First-principles data

r²SCAN gives Pd3MgP (#14) a formation energy per atom of -0.59 eV/atom.
r²SCAN predicts that Ni14CoAs (#38) has a formation energy per atom of 0.00 eV/atom.
r²SCAN predicts that SrAl3B4O12 (#155) has a formation energy per atom of -2.87 eV/atom.
r²SCAN gives Ga2Mg2Ba (#139) a formation energy per atom of -0.39 eV/atom.